- HfVTiN3 [#156]: MACE-MPA-0 (machine-learned potential) formation enthalpy -1.54 eV per atom
- NaInW2O8 [#3]: WC (remark: doubtful: it includes the strain energy of another functional's geometry) formation enthalpy -2.09 eV per atom
- Sr2NbTiO6 [I4/m]: r2SCAN+rVV10 (remark: doubtful: it includes the strain energy of another functional's geometry) formation enthalpy -3.34 eV per atom
- Y2O2Se [#139]: MACE-MPA-0 (machine-learned potential) formation enthalpy -3.14 eV per atom